| formula | space group | theory | plasma frequency [eV] | rms Fermi velocity [×10⁵ m/s] | resistivity times mean free path [×10⁻¹⁶ Ω m²] | lowest plasma frequency [eV] | highest plasma frequency [eV] | resistivity times mean free path along best axis [×10⁻¹⁶ Ω m²] |
|---|---|---|---|---|---|---|---|---|
| HfNbIr2 | P4/mmm | r²SCAN | 6.25 | 5.63 | 7.94 | 6.06 | 6.35 | 7.43 |
| ordered BaMg0.2Zn0.8 | No. 123 | r²SCAN | 4.03 | 5.55 | 17.5 | 3.69 | 4.19 | 15.8 |
| FePt9Al2 | No. 123 | r²SCAN | 3.89 | 3.59 | 12.6 | 3.63 | 4.01 | 11.8 |
| CaLa3Ni | No. 12 | r²SCAN | 1.66 | 2.08 | 40.0 | 1.32 | 1.83 | 34.1 |
| V4Zn2CN | No. 164 | r²SCAN | 2.05 | 2.15 | 26.9 | 1.35 | 2.32 | 20.9 |
| Sr3Ir7Zn2 | No. 166 | r²SCAN | 2.54 | 2.58 | 22.4 | 0.98 | 3.03 | 16.0 |
| Sc4MgIr3 | R-3m | r²SCAN | 3.63 | 5.31 | 20.4 | 3.41 | 3.73 | 19.7 |
| HfTiCSb | No. 186 | r²SCAN | 4.85 | 5.21 | 11.3 | 4.00 | 5.22 | 9.59 |
| CaLa2Ir | No. 166 | r²SCAN | 3.21 | 4.09 | 20.6 | 3.19 | 3.23 | 20.6 |
| BaMg3Ga | No. 11 | r²SCAN | 3.05 | 4.29 | 25.2 | 2.01 | 3.77 | 17.5 |
| Ti4Fe3Pt | No. 123 | r²SCAN | 4.40 | 4.39 | 12.1 | 4.34 | 4.52 | 11.3 |
| La2MgZn16 | No. 160 | r²SCAN | 3.84 | 6.52 | 22.7 | 3.77 | 3.98 | 22.3 |
| Ca3Pd2Bi3 | No. 63 | r2SCAN+rVV10 | 2.55 | 4.53 | 36.7 | 1.95 | 3.10 | 26.5 |
| AgZnGaAl2 | P21/m | r²SCAN | 7.19 | 11.2 | 11.4 | 6.35 | 8.05 | 9.22 |
| Ba2Sr3Ca6 | Immm | r²SCAN | 1.63 | 2.36 | 49.4 | 1.28 | 1.91 | 41.8 |
| Sc2Rh3Pd3 | Pmmm | r²SCAN | 4.62 | 3.77 | 9.49 | 3.75 | 5.07 | 7.64 |
| Mg4Ag2Ga | R-3m | r²SCAN | 6.54 | 10.0 | 12.0 | 6.06 | 6.77 | 11.3 |
| LaNiGa2 | No. 166 | r²SCAN | 4.06 | 4.65 | 15.0 | 2.59 | 4.62 | 12.2 |
| CoNi2 | No. 12 | r²SCAN | 5.93 | 3.40 | 7.53 | 5.34 | 6.75 | 5.20 |
| Ta7V6 | No. 166 | r²SCAN | 2.49 | 1.84 | 16.6 | 2.07 | 2.68 | 14.8 |
| Sr6Pd3Ga | No. 11 | r²SCAN | 1.76 | 2.81 | 49.8 | 1.32 | 2.15 | 36.5 |
| CoRh5Al6 | Immm | r²SCAN | 3.59 | 4.87 | 22.3 | 3.50 | 3.68 | 19.1 |
| Zr2NiC | Cmcm | r²SCAN | 3.99 | 4.53 | 15.0 | 2.33 | 4.76 | 10.9 |
| Gd5Ga3 | No. 130 | r²SCAN | 0.95 | 1.14 | 68.4 | 0.62 | 1.08 | 54.7 |